Simulation summary

We ran HSE06 on ZnZr3Ti2 (P4/mmm, no. 123) and found that its theoretical VBM–CBM gap is 0.00 eV.